Computed values

Formula	Space group	Case	Theory	Remark	Result
hydroxylated m-ZrO2(001) slab with 7.5 bridge-bonded OH per nm² of surface	-	surface O atom (bonded to 2 Zr, and to Hf of the adsorbate; level with the adsorbate-free surface's top heavy atom; one of 2 alike) beside reacted Hf(NMe2)4 (turned into C8H26HfN4 (with H2 from the slab, on O)), coverage = 0.93/nm2	r²SCAN on r²SCAN+rVV10 geometries	other products may be lower	Bader atomic charge q(O) in the electronic ground state -1.29 e; atoms-in-molecules (AIM) charge on O with the core vacancy present and its charge counted -0.80 e; full span of initial-state O 1s XPS shifts within the set of like atoms (highest − lowest) 0.32 eV
non-crystalline HfAl2O5	-	reaction Hf-O + HCl → Hf-Cl + H-O of one molecule with one Hf-O bond, minimum encountered when sampling such bonds	r²SCAN+rVV10	this method missed its lab check on reaction energies; a learned potential made the glass; the search is unsure in glasses with a metal; the attacked bond doesn't fully break	energy of reaction from the separated gas molecule and glass, negative when energetically favored -0.77 eV
calcium-doped Hf0.75Zr0.25O2, monoclinic P21/c polymorph, 6.25% cation-site substitution, 3.12% of O sites vacant as compensation	-	fully relaxed, single Hf23Zr7Ca2O62 SQS	r2SCAN	not checked against measurements	shortest lattice parameter of the pseudocubic cell 5.138 Å; intermediate pseudocubic lattice constant 5.209 Å; long-axis lattice parameter of the pseudocubic cell 5.314 Å
isolated Zr adatom at the B-type step (triangular microfacet) on Ti(0001)	-	-	r²SCAN+rVV10	this method missed its lab check on metal adatoms	adsorption energy at the step foot, relative to the free atom (negative = bound) -6.023 eV
C1 Mo2	Pbcn, orthorhombic	F interstitial migration	RPBE on rescaled r²SCAN geometries	not checked against measurements	3D migration energy barrier E_m without zero-point correction 1.81 eV; 3D diffusion barrier with r2SCAN zero-point correction 1.83 eV
Si0.5Ge0.5(100)-(2×1), with one Cl on each dimer atom	-	etch step (*Ge)GeCl3 → *GeCl + GeCl2(g) (GeCl2 leaving; once the site has reacted with 2 HCl), at the Ge that starts bonded to Cl at 2.15, Cl at 2.15, Cl at 2.16 and Ge at 2.49 Å, whose 2.15 Å bond breaks, whose 2.49 Å bond breaks, 1.22 nm² cell	transition-state theory on HSE06-D3(BJ)//r²SCAN+rVV10	r2SCAN+rVV10 missed its lab check on barriers; includes the strain of a crowded layer; one random arrangement of the alloy	decadic logarithm of the rate coefficient in s⁻¹ for passage over the barrier at 25 °C -4.4; decadic logarithm of the rate coefficient in s⁻¹ for passage over the barrier at 250 °C 3.3; decadic logarithm of the rate coefficient in s⁻¹ for passage over the barrier at 600 °C 7.3
α-Al2O3	-	Al-site Ga adjacent to Al-site C, charge +3, spin 1, about C1 symmetry, nucleus: O with 4 Al at 1.87 to 2.07 Å, 2.44 Å from the atom with the most spin	DD-PBE0 on HSE06 geometries	-	¹⁷O isotropic hyperfine coupling constant -12.1 MHz; ¹⁷O anisotropic hfi parameter (A∥ − a)/2 -12.2 MHz; local spin population from Voronoi analysis 0.137 electrons
SiHCl3 adsorbed at Ni/Si-terminated NiSi(111) with 1.9 nm⁻² of pre-adsorbed dmap	-	1.54 nm² cell, dmap: 1-dimethylamino-2-propoxide	RPBE//rev-vdW-DF2	the same calculation in rev-vdW-DF2 missed its lab check on clean surfaces; the layer has a lower arrangement that the search missed; the clean surface's cell may differ in width	change in adsorption energy relative to the clean surface (positive = weaker binding) 0.07 eV
FeF3(01-12) at its fivefold site	-	reaction Fe* + 3 F* + Hhfac(g) → Fe vacancy + FeF2(hfac)(g) + HF(g) at a top Fe atom (originally bonded to 5 F), 1.33 nm² cell	HSE06-D3(BJ)//r²SCAN+rVV10	r2SCAN+rVV10 missed its lab check on which materials etch	energy change of the overall reaction per etched atom 3.55 eV
WO2Cl2(ads) → WO2Cl(ads) + Cl(ads) on WSi2(112) (tetragonal, Si termination, O precoverage 12.9 nm⁻²)	-	slab cell with a surface area of 1.24 nm²	RPBE//rev-vdW-DF2	the surface itself rearranges; may include a further rebuilding of the surface; any barrier to entering the layer is left out	transition-state energy relative to the gas-phase reactant 1.44 eV
amorphous In-Ga oxide (In:Ga = 2:1)	-	In atom (bonded to 6 O; 3.52 Å from the defect) at interstitial H (charge +1; as a hydroxyl; nearest metals In at 2.6 Å, Ga at 2.6 Å, In at 2.7 Å, In at 2.8 Å and In at 3.5 Å)	r2SCAN	not checked against measurements; a learned potential made the glass; without the cell's charged background, about 0.2 eV higher per unit of positive charge; with the core hole its sign may differ	In 1s binding energy shift without final-state effects, relative to the In average in the defect-free film -0.22 eV; initial-state chemical shift of the In 1s XPS binding energy from the same atom's defect-free value -0.02 eV
Fe_2 on β-Si3N4(10-10) (4.5 NH2 nm⁻² and 4.5 NH nm⁻²)	-	lowest-energy isomer identified, without surface reaction	r²SCAN+rVV10	this method missed its lab check; may include a change of the surface itself; rests on an intact structure that is metastable against reacting with the surface; the flat form isn't level	energy gain per atom on clustering of isolated adatoms (positive if clustering is favourable) 0.47 eV; detachment energy of one atom to an isolated adatom 0.94 eV
the reaction BH2N(C(CH3)(NCH3))(CH3)* → Me-amd* + BH2* on Co(0001)	-	Me-amd: N,N'-dimethylacetamidinate	RPBE//rev-vdW-DF2	a lower, chelated state may have been missed	activation energy from the adsorbed reactant 0.85 eV
adsorbed MoF6 on clean GaAs(110)	-	undissociated, 0.74 molecules/nm²	RPBE-D3//r²SCAN+rVV10	the same calculation in r2SCAN+rVV10 missed its lab check	E_slab+ads − E_slab − E_ads,free -0.47 eV
Ta(N(CH3)2)5(NH3) adsorbed on N-terminated ε-TaN(10-11)	-	-	RPBE//rev-vdW-DF2	the same calculation in rev-vdW-DF2 missed its lab check; some starts fell apart, so it may be short-lived	formation energy relative to Ta(s), CH4(g), NH3(g) and H2(g) 11.93 eV
α-cristobalite SiO2(101) with 4.9 single silanols per nm²	-	band of the bend of OH bonded to Si (mixed with the Si-O stretch of OH bonded to Si; motion of the slab's own bonds; 4 modes per cell) at the reacting site before the step O-H* + HfCp2Cl2 → O-Hf(C5H5)2Cl* + HCl, 1.6 nm² cell	r²SCAN+rVV10	such values missed their lab check in r2SCAN+rVV10	lower end of the band's harmonic frequency range 980 cm⁻¹; harmonic wavenumber of the highest mode in the band 985 cm⁻¹
gold interstitial in amorphous HfO2	-	q = +2, ensemble mean over amorphous models, lowest-energy site in each	r2SCAN	this method missed its lab check; a learned potential made the glass	d_min(Au–X), X = any neighbouring atom 1.99 Å
step in which adsorbed CH2CCH(CH2)O and adsorbed O react to give adsorbed CH2CH(O)CCH and adsorbed OH on Ir(100)	-	-	optB88-vdW//rev-vdW-DF2	not checked against measurements	reaction energy E_rxn, non-interacting separate adsorbates -0.29 eV
Ni1 Si2	Fm-3m, cubic	Sc diffusion by exchange with a vacancy, starting pair Sc_Ni–V_Ni, lowest pair with Sc at Si's site, elemental or spontaneous-vacancy rich limits, no competing compounds	optB86b-vdW on r²SCAN geometries	the same calculation in r2SCAN missed its lab check; an upper bound; diffusion in real samples may be far faster	E_a for diffusion, equilibrium c_v, Ni-rich 3.48 eV; E_a for diffusion, equilibrium c_v, Si-rich 2.50 eV
Rh thermal ALD on Rh(100) with Rh(C2H4)2(acac) as precursor and NH3 as co-reactant	-	doses: 10 Pa for 2 s then 100 Pa for 10 s, with 5 s purges, acac: acetylacetonate	a mean-field microkinetic model on r²SCAN+rVV10//rev-vdW-DF2 (worse than guessing on published processes)	this model missed its lab check; the model has no sink for the precursor's carbon, so any that stays limits growth; saturation is unsure, as dense layers rebuild the surface; no growth of Rh, with solid C favoured; that may be false, as this functional puts deposition too far uphill	net Rh gain per ALD cycle at a substrate temperature of 100 °C 0.00 atoms/nm²; net Rh gain per ALD cycle at a substrate temperature of 200 °C 0.00 atoms/nm²; net Rh gain per ALD cycle at a substrate temperature of 300 °C 0.00 atoms/nm²; net Rh gain per ALD cycle at a substrate temperature of 400 °C 0.025 atoms/nm²
Al2 Pt1	Fm-3m, cubic	bound S–vacancy pair, with the vacancy on the Al site,, S coordination: 4 Pt + 6 Al, vacancy E_f included, S ref.: H2S with H2 evolved, Al ref.: pure element	r²SCAN+rVV10 on rescaled r²SCAN geometries	not checked against measurements	heat of solution without zero-point correction 1.57 eV; zero-point-corrected dissolution energy (zero-point term from r²SCAN) 1.47 eV
Ga vacancy with added 2 H near the interface of pseudomorphic Al0.25Ga0.75N on GaN(0001)	-	4.2 Å into the Al0.25Ga0.75N from interface 1, the Ga face, (0001), of GaN against Al0.25Ga0.75N	r2SCAN	one site in one model; a broken-symmetry spin state; the same calculation in HSE06 missed its lab check	thermodynamic charge transition level ε(+1/0) referenced to the GaN valence band maximum 0.07 eV
amorphous In-Ga-O with In:Ga = 1:5	-	O atom (bonded to 3 Ga; 2.82 Å from the defect) at an O vacancy holding one H (charge -1; as H on metal; the missing O was bonded to 3 Ga; nearest metals Ga at 1.9 Å, Ga at 2.1 Å, Ga at 2.2 Å, Ga at 3.2 Å and Ga at 3.3 Å)	LAK on r²SCAN geometries	such values missed their lab check; a learned potential made the glass; metals trap two of the electrons, and in HSE06 such forms are almost never as stable as charge +1	¹⁷O quadrupole coupling constant (C_Q) 4.54 MHz
decomposition of NbBr5* to NbBr4* + Br* over silicon-terminated NbSi2(10-12) with preadsorbed chlorine (7.8 atoms/nm²)	-	slab cell with a surface area of 1.53 nm²	optB88-vdW//rev-vdW-DF2	the same calculation in rev-vdW-DF2 missed its lab check on clean surfaces' barriers; the surface itself rearranges; an adsorbed state may be short-lived; the layer has a lower arrangement that the search missed; the layer rearranges into a higher form than its reference, and a lower one may exist	activation energy from the adsorbed reactant 0.59 eV